At the r2SCAN meta-GGA level, Mg3CdIn2Bi2 (space group Fmmm) shows a mean nearest-neighbour (NN) distance of cadmium for a coordination number of 12 of 3.308 Å.